First-principles data

formula  system  theory  remark  initial-state O 1s binding-energy shift (relative to its element's mean in the defect-free film) [eV]  initial-state O 1s binding-energy shift (relative to the same atom without the defect) [eV]
amorphous In-Ga-Zn-O (In:Ga:Zn = 1:2:1)  O atom (bonded to 1 In and 2 Ga; 1.92 Å from the defect) at interstitial H (charge -1; as a hydroxyl; nearest metals Ga at 2.3 Å, Ga at 2.4 Å, In at 2.5 Å, Ga at 2.6 Å and In at 2.9 Å)  r2SCAN  not checked against measurements; a learned potential made the glass; metals trap two of the electrons, and in HSE06 such forms are almost never as stable as charge +1; includes a lasting rearrangement of the glass; without the cell's charged background, about 0.2 eV higher per unit of positive charge; with the core hole its sign may differ  -0.25  -0.53
indium gallium oxide (amorphous, 2 In per 1 Ga)  O atom (bonded to 2 In and 1 Ga; 3.88 Å from the defect) at an O vacancy (charge 0; the missing O was bonded to 4 In; nearest metals In at 1.8 Å, In at 1.9 Å, In at 2.4 Å, In at 2.5 Å and Ga at 3.5 Å)  r2SCAN  not checked against measurements; a learned potential made the glass; with the core hole its sign may differ  -0.02  -0.10